According to PBEsol, hexagonal Zr2PbO3 (space group #187) (6 GPa) has a relative volume variation of -5.841 %.
According to PBE, tetragonal CaRuO2Se (space group #123) (15 GPa) has a relative volume variation of -10.99 %.
According to PBEsol, InN (3 GPa) has a relative volume variation of -2.079 %.
At the PBE level, Sm2TiAlO6 (space group P4/mmm) (at 1.5 GPa) shows a relative volume variation of -0.811 %.
According to PBE, tetragonal Cd3Cu3P4 (space group #111) (2 GPa) has a relative volume variation of -2.637 %.
At the PBE level, hexagonal ordered Si0.5Ge0.5 (space group #187) (0.5 GPa) shows a relative volume variation of -0.650 %.
At the PBEsol level, rhombohedral TiCrN2 (space group #166) (3 GPa) shows a relative volume variation of -1.000 %.
According to r2SCAN, rhombohedral PbIn2ZrO6 (space group #155) (4.5 GPa) has a relative volume variation of -3.102 %.
According to r2SCAN, tetragonal Ta2Nb2CN3 (space group #139) (7.5 GPa) has a relative volume variation of -2.152 %.
According to r2SCAN, hexagonal La2SnN2S2 (space group #187) (3 GPa) has a relative volume variation of -3.036 %.
At the r2SCAN level, trigonal ordered Sn0.5Ge0.5O2 (space group #150) (2 GPa) shows a relative volume variation of -5.157 %.
According to PBE+D3(BJ), Zr2Pd3AlCl2 (space group I-4m2) (at 1.5 GPa) has a relative volume variation of -2.648 %.
At the PBEsol level, tetragonal TeMoO6 (space group #123) (3 GPa) shows a relative volume variation of -1.520 %.
At the PBEsol level, tetragonal GeSb2Se4 (space group #119) (6 GPa) shows a relative volume variation of -8.289 %.
According to r²SCAN+D3(BJ), trigonal ordered In0.5Ga0.5S0.25Se0.75 (space group #156) (2 GPa) has a relative volume variation of -5.558 %.
According to r2SCAN, hexagonal ReB2 (2 GPa) has a relative volume variation of -0.561 %.
At the PBEsol level, hexagonal Zn2Al2O5 (space group #194) (4 GPa) shows a relative volume variation of -2.039 %.
According to LDA, tetragonal Ni (space group #139) (4 GPa) has a relative volume variation of -1.564 %.
At the PBEsol level, trigonal GeSiCSn (space group #156) (12 GPa) shows a relative volume variation of -11.32 %.
According to PBEsol, rhombohedral Ag3Cu2NiSn2 (space group #160) (4 GPa) has a relative volume variation of -3.153 %.
According to r2SCAN, hexagonal YCl3 (space group #176) (3 GPa) has a relative volume variation of -7.136 %.
At the PBE+D3(BJ) level, 2H-WSe2 (space group #194) (1.5 GPa) shows a relative volume variation of -2.626 %.
At the PBE level, tetragonal TaO2F (space group #131) (1.5 GPa) shows a relative volume variation of -0.807 %.
According to PBE, FeCu3Co4Mn4Ni4 (space group I4mm) (at 2.5 GPa) has a relative volume variation of -1.399 %.
At the PBEsol level, tetragonal CoCuAl2 (space group #123) (2.5 GPa) shows a relative volume variation of -1.526 %.
According to LDA, rhombohedral Sc3GaO6 (space group #146) (8 GPa) has a relative volume variation of -3.592 %.
At the PBEsol level, ScZrRu3Ni3 (space group P-4m2) (at 7.5 GPa) shows a relative volume variation of -3.357 %.
At the PBE level, rhombohedral TiTaCSi (space group #160) (6 GPa) shows a relative volume variation of -3.079 %.
According to PBEsol, tetragonal Cu4OCl2 (space group #139) (6 GPa) has a relative volume variation of -6.741 %.
At the r2SCAN level, tetragonal MgLaLuO4 (space group #107) (6 GPa) shows a relative volume variation of -3.534 %.
At the PBE level, tetragonal Ni2HgSi (space group #123) (12 GPa) shows a relative volume variation of -7.034 %.
At the PBEsol level, WMoIrO9 (space group P4mm) (at 6 GPa) shows a relative volume variation of -2.479 %.